DFT results

MACE-MPA-0 (machine-learned potential) predicts that aluminum at the germanium position (site 2 of 6) in Sn$_3$Ge$_6$Si [No. 8] (1-in-18 replacement) has a substitution energy of 0.08 eV. MS0 predicts that magnesium at the palladium position in Pd$_2$B [No. 58] (1-in-16 replacement) (remark: doubtful: it includes the strain energy of another functional's geometry) has a substitution energy of 0.30 eV. rMS-RPBEl predicts that chlorine at the nitrogen position (site 2 of 3) in Ti$_8$N$_4$O [No. 115] (1-in-8 replacement) (remark: doubtful: it includes the strain energy of another functional's geometry) has a substitution energy of 4.32 eV. r2SCAN+rVV10 gives cesium at the rubidium position in Rb$_2$NiF$_5$ [No. 123] (1-in-8 replacement) a substitution energy of 0.04 eV. DFT-HSE06 predicts that Zn substituting for Bi in Bi2Al4O9 [Pbam] (1 in 4) (remark: doubtful: it includes the strain energy of another functional's geometry) has a substitution energy of 2.33 eV. PET-OMat-S (machine-learned potential) gives silver at the platinum position (next to 1 Mg and 11 Pt) in MgPt$_8$ [No. 139] (1-in-24 replacement) a substitution energy of 0.44 eV. DFT-r2SCAN gives cadmium at the indium position (site 3 of 3) in In$_5$Al$_2$As$_7$ [No. 119] (1-in-10 replacement) a substitution energy of 1.09 eV. r2SCAN+SOC predicts that Nb substituting for Zr in Zr2PdAl3 [R-3m] (1 in 8) has a substitution energy of 0.50 eV. r2SCAN+rVV10 gives ruthenium at the iron position in V$_2$MoFe [No. 225] (1-in-8 replacement) a substitution energy of -0.96 eV. MS0 predicts that palladium at the aluminum position in chalcopyrite copper aluminum telluride (1-in-8 replacement) (remark: doubtful: it includes the strain energy of another functional's geometry) has a substitution energy of 1.32 eV. DFT-r2SCAN gives Rb substituting for K in KTlCl2 [R3m] (1 in 7) a substitution energy of 0.05 eV. DFT-PBEsol predicts that Au substituting for Pd in Rh7Pd [Fm-3m] (1 in 4) has a substitution energy of 0.50 eV. DFT-PBEsol predicts that tantalum at the zinc position in IGZO [No. 160] (1-in-4 replacement) (remark: doubtful) has a substitution energy of 0.45 eV. DFT-HSE06 gives aluminum at the boron position in SrIr$_2$B$_2$ [No. 70] (1-in-12 replacement) a substitution energy of 0.61 eV. DFT-r2SCAN gives arsenic at the silicon position (site 7 of 7) in GeSi$_{13}$ [No. 8] (1-in-65 replacement) a substitution energy of 0.51 eV. DFT-r2SCAN predicts that calcium at the magnesium position (14-fold site) in Mg$_3$Ag$_4$Al [No. 139] (1-in-15 replacement) has a substitution energy of 0.37 eV. DFT-PBEsol gives silver at the mercury position (site 1 of 2) in Hg$_2$GeSiAs$_4$ [No. 82] (1-in-8 replacement) a substitution energy of 0.47 eV. DFT-PBEsol gives palladium at the silver position (site 1 of 3) in Sr$_2$Ag$_4$SnGe$_3$ [No. 21] (1-in-12 replacement) a substitution energy of -0.82 eV. DFT-r2SCAN predicts that cadmium at the zinc position (next to 5 Ir, 1 Sr and 4 Zn) in SrIr$_5$Zn$_7$ [No. 5] (1-in-14 replacement) has a substitution energy of 0.55 eV. PET-MAD-S 1.6 (machine-learned potential) gives copper at the gold position (site 1 of 3) in Ba$_3$Au$_4$ [No. 148] (1-in-16 replacement) a substitution energy of 1.57 eV. PET-MAD-S 1.6 (machine-learned potential) predicts that Sb substituting for Se (site 4 of 6) in CaAsSe3 [P1] (1 in 18) has a substitution energy of 1.20 eV. rev-vdW-DF2 gives magnesium at the scandium position (11-fold site) in Sc$_5$Ga$_2$Si [No. 69] (1-in-20 replacement) (remark: doubtful: it includes the strain energy of another functional's geometry) a substitution energy of 0.72 eV. DFT-PBEsol predicts that molybdenum at the niobium position in Cu$_3$Nb$_2$O$_8$ [No. 2] (1-in-4 replacement) (remark: not the ground state) has a substitution energy of 1.73 eV. DFT-PBEsol gives Ag substituting for Bi in Ti6NbBi [Amm2] (1 in 4) a substitution energy of 0.83 eV.